Within r2SCAN meta-GGA, Ag5LuRa2S6 [C2/m] is found to have an E_f of -1.18 eV per atom. Within r2SCAN meta-GGA, BaCu2Zn [Pmmn] is found to have an E_f of -0.11 eV per atom. Within r2SCAN meta-GGA, CuLiBr2 [I-42d] is found to have an E_f of -1.03 eV per atom. K2NaSnAs2 [Ibam] was studied in r2SCAN+rVV10, where its E_f equals -0.50 eV per atom. C11H13Br2N3Ni [P-1] was studied in r2SCAN+rVV10, where its E_f equals -0.12 eV per atom. Cu3IrLa2 [Fmmm] was studied in r2SCAN meta-GGA, where its E_f equals -0.35 eV per atom. Within r2SCAN meta-GGA, CaY4In5 [P4/mmm] is found to have an E_f of -0.60 eV per atom. Pd5TlP [P4/mmm] was studied in r2SCAN meta-GGA, where its E_f equals -0.45 eV per atom. Au7Rb3 [Cmmm] was studied in r2SCAN meta-GGA, where its E_f equals -0.31 eV per atom. Within r2SCAN+rVV10, C13H13NO4 [C2] is found to have an E_f of -0.18 eV per atom. Within r2SCAN+rVV10, ScSb2S4Br [C2/m] is found to have an E_f of -0.99 eV per atom. Within r2SCAN+rVV10, Bi2TmTl3Se6 [C2/m] is found to have an E_f of -0.87 eV per atom. Within r2SCAN+rVV10, C14H10Au2CuN6 [P2_1/c] is found to have an E_f of 0.14 eV per atom. Ba2CoBr6 [P21/c] was studied in r2SCAN+U+rVV10, where its E_f equals -1.92 eV per atom. CuCs2Cl2F4 [I4/mmm] was studied in r2SCAN meta-GGA, where its E_f equals -1.97 eV per atom. SnAg2SrSi [I4mm] was studied in r2SCAN meta-GGA, where its E_f equals -0.32 eV per atom. Within r2SCAN+rVV10, BiScCl6 [C2] is found to have an E_f of -1.85 eV per atom. Within r2SCAN+rVV10, URb2Cs3S6 [C2/m] is found to have an E_f of -1.39 eV per atom. IrRuCaP2 [I-4m2] was studied in r2SCAN meta-GGA, where its E_f equals -0.97 eV per atom. Within r2SCAN meta-GGA, ZnPd9Sc2 [P4/mmm] is found to have an E_f of -0.69 eV per atom. Rh2PtS4 [Fd-3m] was studied in r2SCAN meta-GGA, where its E_f equals -0.52 eV per atom. Within r2SCAN+rVV10, PuU2Tl3Se6 [C2/m] is found to have an E_f of -1.27 eV per atom. Within r2SCAN meta-GGA, Ga6CoY [P4/mmm] is found to have an E_f of -0.35 eV per atom. Within r2SCAN meta-GGA, Ni25Ba6S27 [Pm-3m] is found to have an E_f of -0.83 eV per atom.